Calculated properties

Compound & Space group & Method & Remark & Highest optical phonon frequency at Γ [cm-1] \\
\hline
TaAg2SbO6 & No. 12 & DFT-r2SCAN & without LO-TO splitting & 923 \\